{"compound": "tetragonal Ta-V-Ir compound TaVIr2", "space_group": "I-4m2", "method": "r²SCAN+rVV10", "remark": "doubtful: it includes the strain energy of another functional's geometry", "formation energy [eV per atom]": -0.54}